[optB88-vdW//r2SCAN+rVV10] amorphous SiO2 with 4.1×10¹⁴ OH/cm², reaction O-H* + MoCl5 → O-MoCl4* + HCl at a full inhibitor layer of (dimethylamino)dimethyl(octyl)silane (bound by SiMe2(nOct)(NMe2) + H* → SiC10H23* + C2H7N; 2.8 per nm²), less one molecule per cell,, 1.45 nm² cell (remark: not checked against measurements; one patch of a glass that a learned potential made; the reference layer relaxed to a lower form; the slab has a lower form): transition-state energy relative to the separated reactants = -0.12 eV, E_TS − E_IS, with the adsorbed state as initial state (IS) = 0.78 eV, change in transition-state energy on inhibition, inhibited minus uninhibited, most favourable site on each surface = 0.51 eV, ΔE_r for forming the adsorbed products from the non-interacting reactants = -0.15 eV, reaction energy between isolated reactants and isolated products = -0.22 eV
[optB88-vdW//r2SCAN+rVV10] bare Ru(0001), reaction NiCp2 → Ni(C5H5)* + C5H5* (NiCp2 = bis(cyclopentadienyl)nickel) at a full inhibitor layer of (dimethylamino)trimethylsilane (bound by SiMe3(NMe2) → SiC5H14N* + ½ H2; 1.9 per nm²), 1.57 nm² cell (remark: not checked against measurements; from a constrained structure, not a true saddle; the inhibitors move aside, over an unknown barrier; the top may be a constrained point on the way into the layer): transition-state energy relative to the separated reactants = 0.11 eV, change in transition-state energy on inhibition, inhibited minus uninhibited, most favourable site on each surface = 3.41 eV
[transition-state theory on r2SCAN+rVV10] clean W(110) surface, reaction [C4H9S]* + HfI4 → I* + [C4H9S]HfI3 at a full inhibitor layer of butanethiol (bound by BuSH → C4H9S* + ½ H2; 6.1 per nm²), 1.48 nm² cell, gas at 10 Pa (remark: not checked against measurements; an inhibitor lifts off the surface, over an unknown barrier; from a constrained structure, not a true saddle; with estimated vibrations): E_a(from adsorbed state, 250 °C) in the Arrhenius rate law = 3.85 eV, log10 A (s⁻¹), reaction from the adsorbed state, 250 °C = 12.1, lg(k/s⁻¹) for the reaction starting from the adsorbed state, 250 °C = -25.0, log10 of the reaction probability per impingement at T = 250 °C = -39.6
[transition-state theory on r2SCAN+rVV10] clean Cu(111) surface, (benzene)(1,3-cyclohexadiene)ruthenium adsorbed on a full inhibitor layer of butanethiol (bound by BuSH → C4H9S* + ½ H2; 6.1 per nm²), less one molecule per cell,, 1.48 nm² cell (remark: not checked against measurements; with estimated vibrations): log10 of the molecular desorption rate constant in s⁻¹ at 150 °C = 11.9